Calculated properties

barium tetrafluoroborate [C2/m, No. 12], Na_Ba, under the most favorable growth conditions for the defect / r²SCAN with HSE06 band edges (remark: further charges may be stable) / charge-state 0 formation energy (E_F at the VB maximum) 0.45 eV / charge-state -1 formation energy (E_F at the VB maximum) 3.62 eV
Bi2MgSe4 [R-3m, No. 166], N_Se, 6c position, (x, y, z) = (0, 0, 0.13), growth chemical potentials minimizing the defect's E_form / r²SCAN+rVV10 with HSE06 band edges / charge-state 0 formation energy (E_F at the VB maximum) 3.19 eV / charge-state -1 formation energy (E_F at the VB maximum) 3.19 eV
AgCuIn2S4 [I-42m, No. 121], Sn_In, under the most favorable growth conditions for the defect / r²SCAN with HSE06 band edges (remark: further charges may be stable) / charge-state +1 formation energy (E_F at the VB maximum) -0.30 eV
2H-MoS2 [P63/mmc], La on Mo's site, in the growth that favours it most / r²SCAN+rVV10 with HSE06 band edges (remark: further charges may be stable) / charge-state 0 formation energy (E_F at the VB maximum) 5.93 eV / charge-state -1 formation energy (E_F at the VB maximum) 6.33 eV / charge-state -2 formation energy (E_F at the VB maximum) 7.03 eV